DFT results

An In atom (neighbours O at 2.12, 2.12, 2.15, 2.16 and 2.23 Å; nearest metal Zn at 3.19 Å; 3.91 Å from the defect) at an O vacancy holding one H (charge 0; as H on metal; the missing O was bonded to 1 In and 2 Zn; nearest metals Zn at 1.8 Å, In at 1.9 Å, Zn at 2.1 Å, Zn at 2.5 Å and Zn at 3.2 Å) in amorphous InGaZnO4 of low density (5.24 g/cm³) was studied in HSE06 on r2SCAN geometries (remark: not checked against measurements; a learned potential made the glass; this method's Ga and In couplings were 30 to 70% too small in two measured radicals; the isotropic part lacks core polarization; this form is never the stable one in HSE06), where its isotropic ¹¹⁵In hyperfine coupling equals 62.4 MHz, its principal ¹¹⁵In hyperfine value (smallest in size) equals 60.4 MHz, its principal ¹¹⁵In hyperfine value (middle in size) equals 60.6 MHz and its principal ¹¹⁵In hyperfine value (largest in size) equals 66.1 MHz.